DFT (r2SCAN) run on CdI2-type GeI2 [P-3m1, trigonal] finished: cohesive energy = 2.43 eV per atom [measured: cohesive energy 2.31 eV per atom (heats of formation)]